First-principles data

wurtzite Al0.75Sc0.25N with Zn on 4.17% of the cation sites and Zr on 4.17% of the cation sites (stress-free, one quasi-random Al32Sc12Zr2Zn2N48 cell) was studied in r2SCAN+rVV10, where its mean Z* of Al normal to the c axis equals 2.63 e, its Z*_33(Al), mean, with axis 3 along c equals 2.76 e, its mean Z* of Zr normal to the c axis equals 3.89 e, its Z*_33(Zr), mean, with axis 3 along c equals 4.29 e, its mean Z* of Sc normal to the c axis equals 3.02 e and its Z*_33(Sc), mean, with axis 3 along c equals 3.29 e.

wurtzite AlN with 8.33% Zn and 8.33% Ti on the cation sublattice ((0001) film, biaxial strain ε = -2%, one quasi-random cation arrangement in an Al40Zn4Ti4N48 cell) was studied in r2SCAN+rVV10, where its mean Z* of Al normal to the c axis equals 2.59 e, its Z*_33(Al), mean, with axis 3 along c equals 2.73 e, its mean Z* of Zn normal to the c axis equals 1.71 e, its Z*_33(Zn), mean, with axis 3 along c equals 2.03 e, its mean Z* of Ti normal to the c axis equals 3.41 e and its Z*_33(Ti), mean, with axis 3 along c equals 4.00 e.

Within r2SCAN+rVV10, wurtzite AlN with Sc on 45.8% of the cation sites (stress-free, one quasi-random Al26Sc22N48 cell) is found to have a mean Z* of Al normal to the c axis of 2.67 e, a Z*_33(Al), mean, with axis 3 along c of 2.84 e, a mean Z* of Sc normal to the c axis of 3.04 e, a Z*_33(Sc), mean, with axis 3 along c of 3.25 e, a mean Z* of N normal to the c axis of -2.84 e and a Z*_33(N), mean, with axis 3 along c of -3.03 e.

Within r2SCAN+rVV10, (Al, Ta) co-doped monoclinic HfO2 (P21/c) with 6.25% Al and 6.25% Ta on the cation sites (Hf28Al2Ta2O64 SQS supercell, one configuration, matched to the polar phase's (001) plane at 0% biaxial strain, own lowest-energy orientation) is found to have a mean Born dynamical charge of Al of 3.49 e, a mean Born dynamical charge of Hf of 5.12 e, a mean Born dynamical charge of Ta of 6.19 e and a mean Born dynamical charge of O of -2.54 e.

polar orthorhombic (Pca21) HfO2 with Al on 6.25% of the cation sites, Ti on 3.12% of the cation sites and compensating vacancies on 1.56% of the O sites (stress-free, one quasi-random Hf29Al2TiO63 cell) was studied in r2SCAN+rVV10, where its mean Born dynamical charge of Al equals 3.35 e, its mean Born dynamical charge of Hf equals 5.17 e, its mean Born dynamical charge of Ti equals 5.20 e and its mean Born dynamical charge of O equals -2.57 e.

Within r2SCAN+rVV10, Al-doped tetragonal (P42/nmc) Hf0.5Zr0.5O2 with Al on 6.25% of cation sites and compensating vacancies on 1.56% of O sites (Hf15Zr15Al2O63 SQS supercell, one configuration, matched to the polar phase's (001) plane at -1% biaxial strain, own lowest-energy orientation) is found to have a mean Born dynamical charge of Al of 3.23 e, a mean Born dynamical charge of Hf of 5.21 e, a mean Born dynamical charge of Zr of 5.34 e and a mean Born dynamical charge of O of -2.61 e.

wurtzite AlN with 33.3% Ca and 16.7% Ta on the cation sublattice (zero stress, one Al24Ca16Ta8N48 special quasirandom structure (SQS)) was studied in r2SCAN+rVV10, where its mean Z* of Al normal to the c axis equals 2.72 e, its Z*_33(Al), mean, with axis 3 along c equals 2.76 e, its mean Z* of Ta normal to the c axis equals 3.94 e, its Z*_33(Ta), mean, with axis 3 along c equals 4.10 e, its mean Z* of Ca normal to the c axis equals 2.16 e and its Z*_33(Ca), mean, with axis 3 along c equals 2.28 e.

Within r2SCAN+rVV10, Ga-doped wurtzite Al0.75Sc0.25N with Ga on 8.33% of cation sites ((0001) film, biaxial strain ε = +2%, one quasi-random cation arrangement in an Al32Sc12Ga4N48 cell) is found to have a mean Z* of Al normal to the c axis of 2.62 e, a Z*_33(Al), mean, with axis 3 along c of 2.77 e, a mean Z* of Ga normal to the c axis of 2.68 e, a Z*_33(Ga), mean, with axis 3 along c of 2.81 e, a mean Z* of Sc normal to the c axis of 2.97 e and a Z*_33(Sc), mean, with axis 3 along c of 3.33 e.

Pca2_1 Hf0.5Zr0.5O2:(Al,Ce) with 6.25% Al and 3.12% Ce on the cation sublattice and 1.56% charge-compensating V_O on the O sublattice (zero stress, one Zr15Hf14Al2CeO63 special quasirandom structure (SQS)) was studied in r2SCAN+rVV10, where its mean Born dynamical charge of Al equals 3.43 e, its mean Born dynamical charge of Hf equals 5.20 e, its mean Born dynamical charge of Zr equals 5.31 e, its mean Born dynamical charge of Ce equals 5.38 e and its mean Born dynamical charge of O equals -2.62 e.

wurtzite Al0.75Sc0.25N with La on 16.7% of the cation sites ((0001) film at +3% biaxial strain, one quasi-random Al28Sc12La8N48 cell) was studied in r2SCAN+rVV10, where its mean Z* of Al normal to the c axis equals 2.67 e, its Z*_33(Al), mean, with axis 3 along c equals 2.77 e, its mean Z* of La normal to the c axis equals 3.87 e, its Z*_33(La), mean, with axis 3 along c equals 3.87 e, its mean Z* of Sc normal to the c axis equals 3.04 e and its Z*_33(Sc), mean, with axis 3 along c equals 3.43 e.

Al-doped tetragonal (P42/nmc) HfO2 with Al on 12.5% of cation sites and compensating vacancies on 3.12% of O sites (Hf28Al4O62 SQS supercell, one configuration, matched to the polar phase's (111) plane at +2% biaxial strain, own lowest-energy orientation) was studied in r2SCAN+rVV10 (remark: the tetragonal cell is distorted, and is tetragonal only on average), where its mean Born dynamical charge of Al equals 3.09 e, its mean Born dynamical charge of Hf equals 5.09 e and its mean Born dynamical charge of O equals -2.50 e.

Within r2SCAN+rVV10, wurtzite Al0.75Sc0.25N with 8.33% Ca and 8.33% Zr on the cation sublattice (zero stress, one Al28Sc12Zr4Ca4N48 special quasirandom structure (SQS)) is found to have a mean Z* of Al normal to the c axis of 2.65 e, a Z*_33(Al), mean, with axis 3 along c of 2.77 e, a mean Z* of Zr normal to the c axis of 3.82 e, a Z*_33(Zr), mean, with axis 3 along c of 4.27 e, a mean Z* of Sc normal to the c axis of 3.03 e and a Z*_33(Sc), mean, with axis 3 along c of 3.32 e.

wurtzite-structure AlN with an overall cation-site La fraction of 16.7% and the dopants filling adjacent cation layers along c in turn (unstrained Al40La8N48 supercell) was studied in r2SCAN+rVV10, where its mean Z* of Al normal to the c axis equals 2.59 e, its Z*_33(Al), mean, with axis 3 along c equals 2.87 e, its mean Z* of La normal to the c axis equals 4.10 e, its Z*_33(La), mean, with axis 3 along c equals 3.10 e, its mean Z* of N normal to the c axis equals -2.84 e and its Z*_33(N), mean, with axis 3 along c equals -2.91 e.

Within r2SCAN+rVV10, wurtzite AlN with 12.5% Zn and 12.5% Zr on the cation sublattice (zero stress, one Al36Zn6Zr6N48 special quasirandom structure (SQS)) is found to have a mean Z* of Al normal to the c axis of 2.62 e, a Z*_33(Al), mean, with axis 3 along c of 2.76 e, a mean Z* of Zr normal to the c axis of 3.87 e, a Z*_33(Zr), mean, with axis 3 along c of 4.31 e, a mean Z* of Zn normal to the c axis of 1.81 e and a Z*_33(Zn), mean, with axis 3 along c of 1.96 e.

Within r2SCAN+rVV10, wurtzite AlN with 16.7% Mg and 16.7% Si on the cation sublattice ((0001) film, biaxial strain ε = +2%, one quasi-random cation arrangement in an Al32Mg8Si8N48 cell) is found to have a mean Z* of Al normal to the c axis of 2.56 e, a Z*_33(Al), mean, with axis 3 along c of 2.73 e, a mean Z* of Mg normal to the c axis of 1.83 e, a Z*_33(Mg), mean, with axis 3 along c of 2.00 e, a mean Z* of Si normal to the c axis of 3.10 e and a Z*_33(Si), mean, with axis 3 along c of 3.16 e.

wurtzite Al0.67Sc0.33N with In on 2.08% of the cation sites (stress-free, one quasi-random Al31Sc16InN48 cell) was studied in r2SCAN+rVV10, where its mean Z* of Al normal to the c axis equals 2.64 e, its Z*_33(Al), mean, with axis 3 along c equals 2.76 e, its mean Z* of Sc normal to the c axis equals 3.00 e, its Z*_33(Sc), mean, with axis 3 along c equals 3.25 e, its mean Z* of In normal to the c axis equals 2.67 e and its Z*_33(In), mean, with axis 3 along c equals 2.82 e.

wurtzite Al0.67Sc0.33N with 2.08% Mg on the cation sublattice and 2.08% O on the anion sublattice (zero stress, one Al31Sc16MgN47O special quasirandom structure (SQS)) was studied in r2SCAN+rVV10, where its mean Z* of Al normal to the c axis equals 2.63 e, its Z*_33(Al), mean, with axis 3 along c equals 2.76 e, its mean Z* of Sc normal to the c axis equals 3.00 e, its Z*_33(Sc), mean, with axis 3 along c equals 3.25 e, its mean Z* of Mg normal to the c axis equals 1.87 e and its Z*_33(Mg), mean, with axis 3 along c equals 2.00 e.

Within r2SCAN+rVV10, wurtzite AlN with 16.7% Zn and 16.7% Zr on the cation sublattice (zero stress, one Al32Zn8Zr8N48 special quasirandom structure (SQS)) is found to have a mean Z* of Al normal to the c axis of 2.64 e, a Z*_33(Al), mean, with axis 3 along c of 2.77 e, a mean Z* of Zn normal to the c axis of 1.83 e, a Z*_33(Zn), mean, with axis 3 along c of 1.96 e, a mean Z* of Zr normal to the c axis of 3.93 e and a Z*_33(Zr), mean, with axis 3 along c of 4.31 e.

Within r2SCAN+rVV10, wurtzite Al0.75Sc0.25N with 4.17% Ca on the cation sublattice and 4.17% O on the anion sublattice (zero stress, one Al34Sc12Ca2N46O2 special quasirandom structure (SQS)) is found to have a mean Z* of Al normal to the c axis of 2.61 e, a Z*_33(Al), mean, with axis 3 along c of 2.71 e, a mean Z* of Sc normal to the c axis of 2.97 e, a Z*_33(Sc), mean, with axis 3 along c of 3.29 e, a mean Z* of Ca normal to the c axis of 2.30 e and a Z*_33(Ca), mean, with axis 3 along c of 2.33 e.

HfO2, tetragonal, S.G. P42/nmc, cation sites 6.25% Al and 6.25% P (zero stress, one Hf28Al2P2O64 special quasirandom structure (SQS)) was studied in r2SCAN+rVV10 (remark: the tetragonal cell is distorted, and is tetragonal only on average), where its mean Born dynamical charge of Al equals 3.19 e, its mean Born dynamical charge of Hf equals 5.18 e, its mean Born dynamical charge of P equals 4.10 e and its mean Born dynamical charge of O equals -2.49 e.

Within r2SCAN+rVV10, wurtzite AlN with 16.7% Ca and 16.7% Zr on the cation sublattice ((0001) film, biaxial strain ε = +1%, one quasi-random cation arrangement in an Al32Ca8Zr8N48 cell) is found to have a mean Z* of Al normal to the c axis of 2.65 e, a Z*_33(Al), mean, with axis 3 along c of 2.75 e, a mean Z* of Ca normal to the c axis of 2.16 e, a Z*_33(Ca), mean, with axis 3 along c of 2.25 e, a mean Z* of Zr normal to the c axis of 3.77 e and a Z*_33(Zr), mean, with axis 3 along c of 4.08 e.

Within r2SCAN+rVV10, silicon-doped wurtzite Al0.75Sc0.25N (6.25% of the cation sites) with 2.08% compensating cation vacancies ((0001) film, biaxial strain ε = -2%, one quasi-random cation arrangement in an Al32Sc12Si3N48 cell) is found to have a mean Z* of Al normal to the c axis of 2.61 e, a Z*_33(Al), mean, with axis 3 along c of 2.71 e, a mean Z* of Sc normal to the c axis of 3.03 e, a Z*_33(Sc), mean, with axis 3 along c of 3.25 e, a mean Z* of Si normal to the c axis of 3.18 e and a Z*_33(Si), mean, with axis 3 along c of 3.38 e.

Within r2SCAN+rVV10, t-ZrO2 (space group P42/nmc) co-doped with 3.12% Al and 3.12% Sc on cation sites plus 1.56% compensating V_O per O site (zero stress, one Zr30AlScO63 special quasirandom structure (SQS)) is found to have a mean Born dynamical charge of Al of 3.21 e, a mean Born dynamical charge of Zr of 5.41 e, a mean Born dynamical charge of Sc of 3.92 e and a mean Born dynamical charge of O of -2.69 e.

aluminum and germanium co-doped monoclinic ZrO2 (P21/c) on 6.25% and 3.12% of cation sites respectively, with 1.56% of O sites vacant for charge compensation (zero stress, one Zr29Al2GeO63 special quasirandom structure (SQS)) was studied in r2SCAN+rVV10, where its mean Born dynamical charge of Al equals 3.41 e, its mean Born dynamical charge of Zr equals 5.23 e, its mean Born dynamical charge of Ge equals 4.48 e and its mean Born dynamical charge of O equals -2.59 e.

tetragonal P42/nmc HfO2 co-doped with Al on 12.5% of cation sites and F on 6.25% of anion sites (zero stress, one Hf28Al4O60F4 special quasirandom structure (SQS)) was studied in r2SCAN+rVV10 (remark: the tetragonal cell is distorted, and is tetragonal only on average; the cell is held, and may deform if free), where its mean Born dynamical charge of Al equals 3.30 e, its mean Born dynamical charge of Hf equals 5.11 e, its mean Born dynamical charge of O equals -2.51 e and its mean Born dynamical charge of F equals -1.47 e.

Sc-doped wurtzite AlN with Sc on 41.7% of cation sites (zero stress, one Al28Sc20N48 special quasirandom structure (SQS)) was studied in r2SCAN+rVV10, where its mean Z* of Al normal to the c axis equals 2.67 e, its Z*_33(Al), mean, with axis 3 along c equals 2.81 e, its mean Z* of Sc normal to the c axis equals 3.01 e, its Z*_33(Sc), mean, with axis 3 along c equals 3.23 e, its mean Z* of N normal to the c axis equals -2.81 e and its Z*_33(N), mean, with axis 3 along c equals -2.98 e.

Al/Ta co-substituted Pca2₁ HfO2 (Al on 6.25% of cation sites, Ta on 6.25% of cation sites) (zero stress, one Hf28Al2Ta2O64 special quasirandom structure (SQS)) was studied in r2SCAN+rVV10, where its mean Born dynamical charge of Al equals 3.44 e, its mean Born dynamical charge of Hf equals 5.19 e, its mean Born dynamical charge of Ta equals 6.13 e and its mean Born dynamical charge of O equals -2.57 e.

Within r2SCAN+rVV10, wurtzite AlN with Mg on 25% of the cation sites and Ta on 12.5% of the cation sites (stress-free, one quasi-random Al30Mg12Ta6N48 cell) is found to have a mean Z* of Al normal to the c axis of 2.63 e, a Z*_33(Al), mean, with axis 3 along c of 2.73 e, a mean Z* of Ta normal to the c axis of 3.75 e, a Z*_33(Ta), mean, with axis 3 along c of 4.47 e, a mean Z* of Mg normal to the c axis of 1.82 e and a Z*_33(Mg), mean, with axis 3 along c of 2.03 e.

wurtzite AlN with 16.7% Mg and 16.7% Ti on the cation sublattice ((0001) film, biaxial strain ε = -1%, one quasi-random cation arrangement in an Al32Mg8Ti8N48 cell) was studied in r2SCAN+rVV10, where its mean Z* of Al normal to the c axis equals 2.64 e, its Z*_33(Al), mean, with axis 3 along c equals 2.77 e, its mean Z* of Mg normal to the c axis equals 1.87 e, its Z*_33(Mg), mean, with axis 3 along c equals 2.05 e, its mean Z* of Ti normal to the c axis equals 3.44 e and its Z*_33(Ti), mean, with axis 3 along c equals 3.67 e.

Within r2SCAN+rVV10, Y-doped wurtzite Al0.67Sc0.33N with Y on 16.7% of cation sites (zero stress, one Al24Sc16Y8N48 special quasirandom structure (SQS)) is found to have a mean Z* of Al normal to the c axis of 2.69 e, a Z*_33(Al), mean, with axis 3 along c of 2.72 e, a mean Z* of Sc normal to the c axis of 3.02 e, a Z*_33(Sc), mean, with axis 3 along c of 3.31 e, a mean Z* of Y normal to the c axis of 3.22 e and a Z*_33(Y), mean, with axis 3 along c of 3.41 e.

Within r2SCAN+rVV10, t-Hf0.5Zr0.5O2 (space group P42/nmc) co-doped with 3.12% Al and 3.12% Ga on cation sites plus 1.56% compensating V_O per O site (zero stress, one Hf15Zr15AlGaO63 special quasirandom structure (SQS)) (remark: the tetragonal cell is distorted, and is tetragonal only on average; the cell is held, and may deform if free; the atoms moved further after the cell was relaxed, which leaves some stress) is found to have a mean Born dynamical charge of Al of 3.24 e, a mean Born dynamical charge of Hf of 5.21 e, a mean Born dynamical charge of Zr of 5.34 e, a mean Born dynamical charge of Ga of 3.30 e and a mean Born dynamical charge of O of -2.61 e.

wurtzite AlN with 16.7% Mg and 16.7% Hf on the cation sublattice ((0001) film, biaxial strain ε = -2%, one quasi-random cation arrangement in an Al32Mg8Hf8N48 cell) was studied in r2SCAN+rVV10, where its mean Z* of Al normal to the c axis equals 2.60 e, its Z*_33(Al), mean, with axis 3 along c equals 2.71 e, its mean Z* of Mg normal to the c axis equals 1.84 e, its Z*_33(Mg), mean, with axis 3 along c equals 1.99 e, its mean Z* of Hf normal to the c axis equals 3.57 e and its Z*_33(Hf), mean, with axis 3 along c equals 3.86 e.